Q: What does r2SCAN+U give for monoclinic zirconium vanadium oxide (Zr$_{2}$VO$_{5}$) in Cc, No. 9?
A: The volume is 12.6 Å³/atom.

Task: estimate the r2SCAN+U+rVV10 result for BiTiO3 in P4mm.
Answer: density 7.48 g/cm³, energy above competing phases 216 meV/atom and states at Fermi level 0.09 per eV per atom

Q: What does r2SCAN give for monoclinic GeTcO$_{4}$ in C2/m, No. 12?
A: The volume is 10.1 Å³/atom.

Task: estimate the G₀W₀@HSE06 with spin-orbit coupling result for cubic Cd$_{8}$O$_{7}$Te in Fm$\bar{3}$m, No. 225 (start: HSE06).
Answer: margin of the class by G0W0 0.43 eV, inversion energy by G0W0 (negative if inverted) -0.65 eV and lasting inversion energy by G0W0 -0.43 eV

Task: estimate the r2SCAN result for triclinic zinc hafnium molybdenum oxide (ZnHfMoO$_{6}$) in P$\bar{1}$, No. 2.
Answer: formation energy -2.56 eV/atom

Q: What does r2SCAN give for trigonal ZrTi$_{3}$Cr$_{2}$Mn$_{3}$Fe$_{3}$ in P3m1, No. 156 (remark: the magnetic order is undecided)?
A: The largest atomic moment is 2.36 μB, the magnetisation is 0.00 T and the size of the spin polarisation at Fermi level is 0.00 %.

Q: What does PBEsol+DMFT at 600 K with a fixed double counting give for tetragonal SrLaFeTiSiN$_{3}$ in P4/nmm, No. 129 (double counting: fixed, bands: pbesol, kelvin: 600)?
A: The magnetic ions' share of the states at the poorer edge of the gap by DMFT, taken as 0 if there is no gap or a wide band sets it is 0.00 %.

Task: estimate the r2SCAN result for monoclinic barium gallium selenide (Ba$_{2}$GaSe$_{3}$) in C2, No. 5.
Answer: volume 32.1 Å³/atom

Q: What does r2SCAN give for tetragonal AcFe$_{4}$Al$_{8}$ intermetallic in I4/mmm, No. 139?
A: The formation energy is -0.27 eV/atom.

Q: What does r2SCAN give for tetragonal nickel aluminum silicide (Ni$_{6}$AlSi) in P4/mmm, No. 123?
A: The largest atomic moment is 0.25 μB.

Task: estimate the r2SCAN+rVV10 result for rhombohedral yttrium gold sulfide (YAu$_{3}$S$_{3}$) in R$\bar{3}$, No. 148.
Answer: density 7.75 g/cm³, energy above competing phases 190 meV/atom and cohesive energy 4.29 eV/atom

Q: What does r2SCAN give for the (112) surface of MoC in P42mc?
A: The surface energy is 3.50 J/m2.

Q: What does r2SCAN give for monoclinic barium bismuth tin sulfide (BaBi$_{2}$SnS$_{6}$) in C2/c, No. 15?
A: The formation energy is -0.85 eV/atom.

Q: What does r2SCAN give for a (112) slab of tetragonal tungsten molybdenum boride (WMoB) in P4/mbm, No. 127?
A: The surface energy is 3.41 J/m2.

Task: estimate the diffusion Monte Carlo on cohesion (with LDA's fixed nodes, against r2SCAN+rVV10) result for tetragonal tellurium(IV) fluoride (TeF$_{4}$) in P4$_{1}$, No. 76.
Answer: correction by diffusion Monte Carlo to the cohesive energy -0.22 eV per atom

Q: What does r2SCAN give for MnZnCuCaSe4 in No. 8?
A: The formation energy is -1.06 eV/atom.